Simulation summary

Li<sub>2</sub>MgGeBr<sub>6</sub> [R3] / r²SCAN+rVV10 / volume 25 Å^3/atom
Cd<sub>2</sub>SiAs<sub>4</sub> [Pnma] / DFT (r2SCAN) / volume 24 Å^3/atom
Ba<sub>2</sub>ScMg<sub>3</sub>Sn<sub>4</sub> [P-4m2] / DFT (r2SCAN) / volume 30 Å^3/atom
Sb<sub>3</sub>Te [R-3m] / r²SCAN+rVV10 / volume 30 Å^3/atom